First-principles data

Within r2SCAN meta-GGA, orthorhombic Ba3In2Si3 (barium indium silicide) [Cmcm] (remark: metallic, and in good metals electrons carry most of the heat) is found to have a bulk-to-shear modulus ratio of 1.55, a v_l of 3.56 km/s, a transverse sound velocity of 2.10 km/s, a v_m of 2.32 km/s, a θ_D of 222 K and a glass limit of κ_lat of 0.44 W m-1 K-1.
AgIn3Se5 [P1] was studied in r²SCAN+rVV10, where its bulk-to-shear modulus ratio equals 2.31, its v_l equals 3.15 km/s, its transverse sound velocity equals 1.65 km/s, its v_m equals 1.85 km/s, its θ_D equals 181 K and its glass limit of κ_lat equals 0.39 W m-1 K-1.